First-principles data

Formula  Space group  Method  Remark  Result
orthorhombic Cd₄SSe₂Te  No. 38  PBEsol  -  Hill shear modulus 15.27 GPa; Young's modulus (Voigt–Reuss–Hill average) 41.59 GPa; Hill-averaged Poisson ratio 0.362; longitudinal wave speed c_L in a polycrystal 3.562 km/s; polycrystalline transverse sound velocity 1.658 km/s; Debye temperature from elastic constants 181.6 K
CaCd2Sb2  P-3m1  PBEsol  -  Hill shear modulus 19.56 GPa; Young's modulus (Voigt–Reuss–Hill average) 51.24 GPa; elastic stiffness c11 82.30 GPa; elastic stiffness c12 34.54 GPa; elastic stiffness c13 25.92 GPa; elastic stiffness c33 69.82 GPa
tetragonal calcium magnesium silicide (CaMgSi)  No. 129  PET-OMAD-S (machine-learned potential)  -  Hill shear modulus 37.75 GPa; Young's modulus (Voigt–Reuss–Hill average) 89.96 GPa; elastic stiffness c11 106.3 GPa; elastic stiffness c12 9.69 GPa; elastic stiffness c13 28.46 GPa; elastic stiffness c33 91.95 GPa
Ga8P3As4Sb  Pm  PBEsol  -  Hill shear modulus 44.27 GPa; Young's modulus (Voigt–Reuss–Hill average) 110.1 GPa; Hill-averaged Poisson ratio 0.244; Vickers hardness (empirical model) 6.684 GPa; longitudinal wave speed c_L in a polycrystal 5.120 km/s; polycrystalline transverse sound velocity 2.981 km/s
rhombohedral Ca₂Zn₃O₅  No. 166  PBEsol  -  Hill shear modulus 49.72 GPa; Young's modulus (Voigt–Reuss–Hill average) 134.4 GPa; elastic stiffness c11 236.8 GPa; elastic stiffness c12 128.4 GPa; elastic stiffness c13 96.38 GPa
Ca2ScTaO6  P4/mmm  MACE-MPA-0 (machine-learned potential)  -  Hill shear modulus 84.91 GPa; Young's modulus (Voigt–Reuss–Hill average) 215.9 GPa; elastic stiffness c11 259.3 GPa; elastic stiffness c12 125.1 GPa; elastic stiffness c13 81.10 GPa; elastic stiffness c33 321.7 GPa
orthorhombic Sn₃ZnO₄  No. 38  MACE-MPA-0+D3(BJ) (machine-learned potential)  -  Hill shear modulus 16.13 GPa; Young's modulus (Voigt–Reuss–Hill average) 42.55 GPa; Hill-averaged Poisson ratio 0.319
monoclinic CdZn₃S₂Te₂  No. 6  PET-MAD-S 1.6 (machine-learned potential)  -  Hill shear modulus 23.87 GPa; Young's modulus (Voigt–Reuss–Hill average) 62.43 GPa; Hill-averaged Poisson ratio 0.308; longitudinal wave speed c_L in a polycrystal 4.089 km/s; polycrystalline transverse sound velocity 2.155 km/s; Debye temperature from elastic constants 244.2 K
SrScCuTe3  P21/m  PBEsol  -  Hill shear modulus 21.86 GPa; Young's modulus (Voigt–Reuss–Hill average) 55.92 GPa; Hill-averaged Poisson ratio 0.279; longitudinal wave speed c_L in a polycrystal 3.510 km/s; polycrystalline transverse sound velocity 1.943 km/s; Debye temperature from elastic constants 213.1 K
CdZnAl2In2O8  Cm  Hartree-Fock  doubtful: this method may have relaxed the cell to another structure than the given one  Hill shear modulus 62.30 GPa; Young's modulus (Voigt–Reuss–Hill average) 164.6 GPa; highest zone-center phonon frequency of the computed cell 824.1 cm-1; mixing enthalpy with respect to R3m CdZnIn₄O₈ and R3m CdZnAl₄O₈ 68.90 meV atom⁻¹
Ca4PCl5  C2/m  PET-OMat-S (machine-learned potential)  -  Hill shear modulus 13.48 GPa; Young's modulus (Voigt–Reuss–Hill average) 33.52 GPa; Hill-averaged Poisson ratio 0.243; longitudinal wave speed c_L in a polycrystal 4.287 km/s; polycrystalline transverse sound velocity 2.497 km/s; Debye temperature from elastic constants 270.6 K
hexagonal TaRu₂  No. 187  PET-OMAD-S (machine-learned potential)  -  Hill shear modulus 56.88 GPa; Young's modulus (Voigt–Reuss–Hill average) 159.1 GPa; elastic stiffness c11 343.3 GPa; elastic stiffness c12 216.0 GPa; elastic stiffness c13 199.5 GPa; elastic stiffness c33 444.8 GPa